First-principles data

Crystal; Space group; Case; Functional; Remark; Result
cubic Y₂O₃; #206; Si–N defect pair (Si_Y–N_O), charge -2, on the Y site with 6 O at 2.25 to 2.33 Å, atom: Y with 5 O at 2.24 to 2.38 Å, 1 N at 2.40 Å and 1 Si at 2.89 Å, 2.4 Å from the defect; HSE06 ΔSCF on r²SCAN geometries; such values missed their lab check, which had only other elements; "core-level Y 3d binding-energy shift (relative to the same site in the perfect crystal) -1.13 eV; core-level Y 3d binding-energy shift (relative to the mean over Y's sites in the perfect crystal) -1.16 eV"
alpha-Al₂O₃; #167; Y–N defect pair (Y_Al–N_O), charge +1, atom: Y with 9 O at 2.08 to 3.07 Å and 1 N at 2.19 Å, part of the defect; r²SCAN ΔSCF; such values missed their lab check, which had only other elements; "core-level Y 3d binding-energy shift (relative to Y on Al's site at charge 0) 0.86 eV; initial-state part of the Y 3d shift (relative to Y on Al's site at charge 0) 1.05 eV; final-state (screening) part of the Y 3d shift (relative to Y on Al's site at charge 0) -0.19 eV"